crystal; case; theory; remark; result
interstitial O in amorphous InGaZnO4; charge -2, as an oxide ion, with O bonded to Ga at 1.82 Å, Zn at 1.88 Å, Zn at 1.91 Å; DFT (r2SCAN); a learned potential made the glass; "highest harmonic LVM wavenumber of the defect in a rigid host 675 cm^-1; net atomic charge of that O from Bader analysis -1.31 e"
extra H2O (molecular or dissociated to form two hydroxyls) in amorphous In₂O₃; charge 0, as two hydroxyls, with O bonded to In at 2.16 Å, In at 2.29 Å, In at 2.31 Å, and O bonded to In at 2.12 Å, In at 2.24 Å, In at 2.63 Å; DFT (r2SCAN); a learned potential made the glass; "highest harmonic LVM wavenumber of the defect in a rigid host 3442 cm^-1; ⟨q_Bader⟩ of those O atoms -1.30 e"
Cl on O's site in amorphous In-Ga-Zn oxide (In:Ga:Zn = 2:3:1); charge -1, as a chloride ion, with two electrons trapped near it, with Cl bonded to In at 2.53 Å; DFT (r2SCAN); "a learned potential made the glass; the ion has left its site, so it's more like an interstitial near a neutral vacancy"; "highest harmonic LVM wavenumber of the defect in a rigid host 234 cm^-1; net atomic charge of that Cl from Bader analysis -0.68 e"
O_i in a-Ga₂O₃; charge -2, as an oxide ion, with O bonded to Ga at 1.90 Å, Ga at 1.91 Å, Ga at 1.94 Å; DFT (r2SCAN); a learned potential made the glass; "highest harmonic LVM wavenumber of the defect in a rigid host 581 cm^-1; net atomic charge of that O from Bader analysis -1.31 e"
interstitial chlorine in amorphous indium gallium zinc oxide (In:Ga:Zn = 2:1:2); charge -1, as a chloride ion, with Cl bonded to Zn at 2.53 Å, In at 2.57 Å, Zn at 2.66 Å; DFT (r2SCAN); a learned potential made the glass; "highest harmonic LVM wavenumber of the defect in a rigid host 245 cm^-1; net atomic charge of that Cl from Bader analysis -0.69 e"
N occupying the oxygen site in amorphous 1:2:1 In-Ga-Zn oxide; charge -1, as a nitride ion, with N bonded to Ga at 1.84 Å, Ga at 1.87 Å, Ga at 1.88 Å, Zn at 2.08 Å; DFT (r2SCAN); a learned potential made the glass; "highest harmonic LVM wavenumber of the defect in a rigid host 782 cm^-1; net atomic charge of that N from Bader analysis -1.65 e"
N on O's site in amorphous In-Ga oxide (In:Ga = 3:1); charge -1, as a nitride ion, with N bonded to Ga at 1.85 Å, In at 2.14 Å, In at 2.19 Å, In at 2.20 Å; DFT (r2SCAN); a learned potential made the glass; "highest harmonic LVM wavenumber of the defect in a rigid host 705 cm^-1; net atomic charge of that N from Bader analysis -1.58 e"
N dopant at the O site of amorphous In-Ga-O with cation ratio In:Ga = 1:1; charge -1, as a nitride ion, with N bonded to Ga at 1.82 Å, Ga at 1.83 Å, In at 2.11 Å; DFT (r2SCAN); a learned potential made the glass; "highest harmonic LVM wavenumber of the defect in a rigid host 836 cm^-1; net atomic charge of that N from Bader analysis -1.60 e"
F occupying the oxygen site in amorphous 3:1:1 In-Ga-Zn oxide; charge +1, as a fluoride ion, with F bonded to Ga at 1.90 Å, In at 2.18 Å, In at 2.53 Å; DFT (r2SCAN); a learned potential made the glass; "highest harmonic LVM wavenumber of the defect in a rigid host 423 cm^-1; net atomic charge of that F from Bader analysis -0.78 e"
interstitial F in amorphous In-Ga-Zn oxide (In:Ga:Zn = 5:1:6); charge -1, as a fluoride ion, with F bonded to Zn at 1.95 Å, Zn at 2.05 Å, Zn at 2.12 Å; DFT (r2SCAN); a learned potential made the glass; "highest harmonic LVM wavenumber of the defect in a rigid host 389 cm^-1; net atomic charge of that F from Bader analysis -0.80 e"
N occupying the oxygen site in amorphous 3:2:1 In-Ga-Zn oxide; charge -1, as a nitride ion, with N bonded to Ga at 1.86 Å, Ga at 1.95 Å, In at 2.16 Å, In at 2.28 Å; DFT (r2SCAN); a learned potential made the glass; "highest harmonic LVM wavenumber of the defect in a rigid host 716 cm^-1; net atomic charge of that N from Bader analysis -1.58 e"
F on O's site in amorphous In-Ga-Zn oxide (In:Ga:Zn = 4:1:1); charge +1, as a fluoride ion, with F bonded to In at 2.18 Å, Zn at 2.21 Å, Ga at 2.27 Å, In at 2.42 Å; DFT (r2SCAN); a learned potential made the glass; "highest harmonic LVM wavenumber of the defect in a rigid host 355 cm^-1; net atomic charge of that F from Bader analysis -0.81 e"
interstitial Cl in non-crystalline In-Ga oxide of metal ratio In:Ga = 2:1; charge -1, as a chloride ion, with Cl bonded to In at 2.44 Å, In at 2.74 Å; DFT (r2SCAN); a learned potential made the glass; "highest harmonic LVM wavenumber of the defect in a rigid host 279 cm^-1; net atomic charge of that Cl from Bader analysis -0.66 e"
H2O impurity (one molecule, intact or as two OH) in amorphous 1:1:4 In-Ga-Zn oxide; charge 0, as two hydroxyls, with O bonded to Ga at 1.88 Å, Zn at 2.04 Å, Zn at 2.30 Å, and O bonded to Zn at 1.93 Å, Zn at 1.99 Å; DFT (r2SCAN); a learned potential made the glass; "highest harmonic LVM wavenumber of the defect in a rigid host 3726 cm^-1; ⟨q_Bader⟩ of those O atoms -1.28 e"